DFT results

crystal & space group & case & method & remark & result \\
\hline
Hf4C3N & Pm-3m & - & DFT (PBEsol) & - & near-Fermi-level density of states (DOS, window half-width ≈ 0.4 eV) 0.177 states/eV per atom \\
Cu6PAs & P4/mmm & neutral As-on-Cu antisite (next to 4 As and 8 Cu), 32-atom cell, from the pure elements & MACE-MPA-0 (machine-learned potential) & - & formation enthalpy 1.07 eV \\
TaVC2 & P4/mmm & (110) facet, slab thickness = 4.4 Å & DFT (PBE) & - & WF 3.57 eV \\
InCuS2 & P63/mmc & Zn_In, sublattice concentration 1/8 & DFT (PBEsol) & - & unit-cell parameter a 3.829 Å; lattice parameter c 13.88 Å; average distance from the dopant site to its 6 nearest neighbors 2.517 Å; change in average atomic volume -1.828 % \\
In2SeS & - & neutral In-on-Se antisite in a sheet, 36-atom cell & PBE+D3 & doubtful & total spin moment ms of the cell 0.499 Bohr magnetons; largest atomic spin magnetic moment 0.081 Bohr magnetons \\
MoSSe & P-3m1 & ultrathin sheet, 1 monolayer & vdW-DF-cx & doubtful: it includes the strain energy of another functional's geometry & formation enthalpy -0.81 eV atom⁻¹ \\
Zn3S2Se & Cm & S_Se^{×}, 24-atom supercell under +1.2% (11-20) biaxial strain ({110} of the parent cubic lattice), pure-element chemical potentials & PET-OMAD-S+D3(BJ) (machine-learned potential) & - & formation enthalpy -0.43 eV \\
ZnCd3Te2Se2 & Cmm2 & - & DFT (PBEsol) & - & formation enthalpy -0.37 eV atom⁻¹ \\